We ran DFT-PBE on RbFeTe2 [C2/c] (-0.75% biaxial strain in the (100) plane) and found that its largest spin moment on one atom is 2.916 μB, its energy relative to the unstrained cell is 0.318 meV/atom and its mean in-plane stress, positive in tension is -0.178 GPa.
We ran DFT-r2SCAN on MnTiO2Br2 [Pmm2] and found that its largest spin moment on one atom is 4.444 μB.
We ran DFT-PBE on BaCaFeNbO6 [F-43m] (remark: doubtful) and found that its largest spin moment on one atom is 3.970 μB.
When Cu2Sc3GaO8 [R-3m] is calculated with DFT-PBE, the largest spin moment on one atom is 0.592 μB.
We ran DFT-PBEsol on Sr2TiMnO6 [P4/mmm] (remark: not the ground state) and found that its largest spin moment on one atom is 2.570 μB.
When BaFe2P2I2 [Immm] is calculated with DFT-PBEsol, the largest spin moment on one atom is 1.209 μB.
When FeCu5Ga3Sn [Cmcm] is calculated with DFT-PBE, the largest spin moment on one atom is 2.800 μB.
We ran PBE+U on Ag4CrFe3O8 [C2/m] and found that its largest spin moment on one atom is 4.260 μB.
We ran DFT-PBE on Lu2Mn3Si6 [Cmmm] and found that its largest spin moment on one atom is 2.620 μB.
When GdAg3B [Pm-3m] is calculated with DFT-PBEsol, the largest spin moment on one atom is 6.793 μB.
We ran DFT-r2SCAN on Na2MnGeO5 [P4/nmm] and found that its largest spin moment on one atom is 2.730 μB.
When manganese dibromide (MnBr2) [C2/m] is calculated with DFT-r2SCAN, the largest spin moment on one atom is 4.497 μB. As measured, MnBr2 (CdI2 type, P-3m1) has an ordered moment of 5 μB (for Mn).
We ran SCAN on Mn2SiTeO7 [Cm] and found that its largest spin moment on one atom is 3.739 μB.
We ran DFT-PBE on O3-type sodium chromium oxide (uniaxially strained by -2% along [1-100]) (remark: not the ground state) and found that its largest spin moment on one atom is 2.700 μB.
We ran DFT-PBEsol on SrCaCr2O5 [Pmmm] (remark: not the ground state; doubtful) and found that its largest spin moment on one atom is 1.773 μB.
We ran DFT-PBE on copper cobaltite (CuCo2O4) [Fd-3m] (+1.6% equibiaxial strain in (001), other strain components zero) and found that its largest spin moment on one atom is 0.262 μB, its energy relative to the unstrained cell is 5.795 meV/atom and its mean in-plane stress, positive in tension is 6.227 GPa.